DFT results

Compound  Symmetry  Functional  Calculated energy gap [eV]
Ca$_{3}$Ta$_{2}$O$_{8}$ (calcium tantalum oxide)  #166  HSE06  5.69